formula & space group & functional & result \\
\hline
PoS$_{8}$Sn$_{3}$ & No. 166 & r²SCAN+SOC & magnitude of the valence-band spin splitting 0.00 meV; valence-band spin-splitting coefficient α 0.00 eV Å; spin-orbit-induced spin splitting in the conduction band 0.00 meV; CB spin-splitting coefficient α 0.00 eV Å \\
ZrSn2O6 & P-31m & r²SCAN+SOC & magnitude of the valence-band spin splitting 0.00 meV; valence-band spin-splitting coefficient α 0.00 eV Å; spin-orbit-induced spin splitting in the conduction band 0.00 meV; CB spin-splitting coefficient α 0.00 eV Å \\
Ca$_{2}$SrTe$_{3}$ & No. 164 & r²SCAN+SOC & magnitude of the valence-band spin splitting 0.00 meV; valence-band spin-splitting coefficient α 0.00 eV Å; spin-orbit-induced spin splitting in the conduction band 0.00 meV; CB spin-splitting coefficient α 0.00 eV Å \\
CdCl$_{6}$TlY & No. 163 & r²SCAN+SOC & magnitude of the valence-band spin splitting 0.00 meV; valence-band spin-splitting coefficient α 0.00 eV Å; spin-orbit-induced spin splitting in the conduction band 0.00 meV; CB spin-splitting coefficient α 0.00 eV Å \\
K4Mo5O15(SeO3)2·2H2O & C2 & r²SCAN+SOC & magnitude of the valence-band spin splitting 0.00 meV; spin-orbit-induced spin splitting in the conduction band 0.00 meV \\
Cs$_{2}$PtSeTe & No. 44 & r²SCAN+SOC & magnitude of the valence-band spin splitting 4 meV; valence-band spin-splitting coefficient α 0.09 eV Å; spin-orbit-induced spin splitting in the conduction band 62 meV \\
C5H7FO4 & P21/c & r²SCAN+SOC & magnitude of the valence-band spin splitting 0.00 meV; valence-band spin-splitting coefficient α 0.00 eV Å; spin-orbit-induced spin splitting in the conduction band 0.00 meV; CB spin-splitting coefficient α 0.00 eV Å \\
Cs$_{2}$Ge$_{4}$O$_{7}$ & No. 164 & r²SCAN+SOC & magnitude of the valence-band spin splitting 0.00 meV; valence-band spin-splitting coefficient α 0.00 eV Å; spin-orbit-induced spin splitting in the conduction band 0.00 meV; CB spin-splitting coefficient α 0.00 eV Å \\
Br$_{2}$Cd$_{3}$O$_{6}$Te$_{2}$ & No. 12 & r²SCAN+SOC & magnitude of the valence-band spin splitting 0.00 meV; valence-band spin-splitting coefficient α 0.00 eV Å; spin-orbit-induced spin splitting in the conduction band 0.00 meV; CB spin-splitting coefficient α 0.00 eV Å \\
BeBr$_{4}$KTl & No. 11 & r²SCAN+SOC & magnitude of the valence-band spin splitting 0.00 meV; valence-band spin-splitting coefficient α 0.00 eV Å; spin-orbit-induced spin splitting in the conduction band 0.00 meV; CB spin-splitting coefficient α 0.00 eV Å \\
C$_{4}$H$_{14}$N$_{2}$O$_{11}$S$_{2}$U & No. 15 & r²SCAN+SOC & magnitude of the valence-band spin splitting 0.00 meV; valence-band spin-splitting coefficient α 0.00 eV Å; spin-orbit-induced spin splitting in the conduction band 0.00 meV; CB spin-splitting coefficient α 0.00 eV Å \\
Cs2NaAlAs2 & Ibam & r²SCAN+SOC & magnitude of the valence-band spin splitting 0.00 meV; valence-band spin-splitting coefficient α 0.00 eV Å; spin-orbit-induced spin splitting in the conduction band 0.00 meV; CB spin-splitting coefficient α 0.00 eV Å \\
CaSi & No. 19 & r²SCAN+SOC & magnitude of the valence-band spin splitting 2 meV; spin-orbit-induced spin splitting in the conduction band 1 meV \\
F$_{4}$O$_{2}$OsRb$_{2}$ & No. 12 & r²SCAN+SOC & magnitude of the valence-band spin splitting 0.00 meV; valence-band spin-splitting coefficient α 0.00 eV Å; spin-orbit-induced spin splitting in the conduction band 0.00 meV; CB spin-splitting coefficient α 0.00 eV Å \\
H$_{6}$K$_{2}$LiN$_{3}$ & No. 84 & r²SCAN+SOC & magnitude of the valence-band spin splitting 0.00 meV; valence-band spin-splitting coefficient α 0.00 eV Å; spin-orbit-induced spin splitting in the conduction band 0.00 meV; CB spin-splitting coefficient α 0.00 eV Å \\
Br$_{6}$Li$_{2}$SbTl & No. 148 & r²SCAN+SOC & magnitude of the valence-band spin splitting 0.00 meV; valence-band spin-splitting coefficient α 0.00 eV Å; spin-orbit-induced spin splitting in the conduction band 0.00 meV; CB spin-splitting coefficient α 0.00 eV Å \\
Ag$_{2}$F$_{2}$O$_{5}$P$_{2}$ & No. 15 & r²SCAN+SOC & magnitude of the valence-band spin splitting 0.00 meV; valence-band spin-splitting coefficient α 0.00 eV Å; spin-orbit-induced spin splitting in the conduction band 0.00 meV; CB spin-splitting coefficient α 0.00 eV Å \\
C$_{12}$H$_{14}$O$_{10}$ & No. 2 & r²SCAN+SOC & magnitude of the valence-band spin splitting 0.00 meV; valence-band spin-splitting coefficient α 0.00 eV Å; spin-orbit-induced spin splitting in the conduction band 0.00 meV; CB spin-splitting coefficient α 0.00 eV Å \\
AgInSnSe4 & Imma & r²SCAN+SOC & magnitude of the valence-band spin splitting 0.00 meV; valence-band spin-splitting coefficient α 0.00 eV Å; spin-orbit-induced spin splitting in the conduction band 0.00 meV; CB spin-splitting coefficient α 0.00 eV Å \\
BiScSe$_{3}$ & No. 160 & r²SCAN+SOC & magnitude of the valence-band spin splitting 85 meV; valence-band spin-splitting coefficient α 0.84 eV Å; spin-orbit-induced spin splitting in the conduction band 270 meV; CB spin-splitting coefficient α 2.3 eV Å \\
Mo$_{2}$Se$_{2}$Te$_{4}$W & No. 187 & r²SCAN+SOC & magnitude of the valence-band spin splitting 210 meV; spin-orbit-induced spin splitting in the conduction band 19 meV \\
Rh$_{2}$Sb$_{2}$ScTa & No. 31 & r²SCAN+SOC & magnitude of the valence-band spin splitting 15 meV; valence-band spin-splitting coefficient α 0.08 eV Å; spin-orbit-induced spin splitting in the conduction band 68 meV; CB spin-splitting coefficient α 0.58 eV Å \\
CaBi3O(PO4)3 & P21/m & r²SCAN+SOC & magnitude of the valence-band spin splitting 0.00 meV; valence-band spin-splitting coefficient α 0.00 eV Å; spin-orbit-induced spin splitting in the conduction band 0.00 meV; CB spin-splitting coefficient α 0.00 eV Å \\
Ca2BiAt & R-3m & r²SCAN+SOC & magnitude of the valence-band spin splitting 0.00 meV; valence-band spin-splitting coefficient α 0.00 eV Å; spin-orbit-induced spin splitting in the conduction band 0.00 meV; CB spin-splitting coefficient α 0.00 eV Å \\